Calculated properties

Compound	Symmetry	Case	Method	Remark	Formation energy with Fermi level in mid gap [eV]
Mg2HfO4	C2/m	Al on Mg's site, in the growth that favours it most	r2SCAN with HSE06 band edges	further charges may be stable	-1.48
alpha-tin selenide	-	Sn_Se, in the growth that favours it most	r2SCAN+rVV10 with HSE06 band edges	-	1.57
Mg2ZnO3	Cmc21	Mg vacancy, in the growth that favours it most	r2SCAN with HSE06 band edges	-	3.36
trigonal SrCu₂GeS₄	P3₂21	Vac_Cu, in the growth that favours it most	r2SCAN with HSE06 band edges	-	-0.17
triclinic CsSbH₂Cl₈	P1̄	Sbᵢ, in equilibrium with the phases into which the crystal would decompose	r2SCAN+rVV10 with HSE06 band edges	further charges may be stable	1.23
orthorhombic PtSiSb	Pbca	As_Sb, in the growth that favours it most	r2SCAN with HSE06 band edges	-	0.22
double perovskite Sr₂InNbO₆	P2₁/c	La_Sr, in the growth that favours it most	r2SCAN with HSE06 band edges	further charges may be stable	-0.79
half-Heusler YPdSb	-	Vac_Pd, in the growth that favours it most	r2SCAN with HSE06 band edges	-	0.37
rhombohedral Sr₇Hf(BO₃)₆	R3̄	Hᵢ, in the growth that favours it most	r2SCAN with HSE06 band edges	-	1.44
Al4SnSe7	Pc	In on Sn's site, in the growth that favours it most	r2SCAN+rVV10 with HSE06 band edges	-	0.37
hexagonal silver cobalt oxide (AgCoO₂)	P6₃/mmc	C_O, site 4f at 1/3 2/3 0.16, in the growth that favours it most	r2SCAN with HSE06 band edges	further charges may be stable	5.85
β-vanadium pentoxide	P2₁/m	Va_V, site 2e at 0.74 0.25 0.22, in equilibrium with the phases into which the crystal would decompose	r2SCAN+rVV10 with HSE06 band edges	-	5.00
orthorhombic Cd₂ZnSe₃	Imm2	Sm_Cd, in the growth that favours it most	r2SCAN+rVV10 with HSE06 band edges	-	0.90
tetragonal silver tetraiodomercurate (Ag₂HgI₄)	P4̄2m	Vac_I, in equilibrium with the phases into which the crystal would decompose	r2SCAN+rVV10 with HSE06 band edges	-	1.06
monoclinic CdC₄N₂H₄Cl₂	C2/m	Vac_H, in equilibrium with the phases into which the crystal would decompose	r2SCAN+rVV10 with HSE06 band edges	-	1.41
tetragonal NaLi₂CuBr₄	I4̄2m	Liᵢ, in equilibrium with the phases into which the crystal would decompose	r2SCAN+rVV10 with HSE06 band edges	further charges may be stable	2.12